Calculated properties

At the HSE06 hybrid DFT level, ZnGa2SnN4 in #82 shows a calculated bandgap energy of 1.98 eV.